Simulation summary

InN3Sc2 [C2/m, No. 12], ordered C2/m structure with 39% unlike-atom pairs | DFT (PBE) (remark: doubtful: it includes the strain energy of another functional's geometry) | formation enthalpy -1.18 eV per atom